First-principles data

| Formula | Symmetry | Functional | Electron band mass [m_0] |
|---|---|---|---|
| monoclinic Mg2Si2PSb3 | C2, no. 5 | HSE | 0.29 |
| rhombohedral AgYTe2 | R3m, no. 160 | HSE | 2.04 |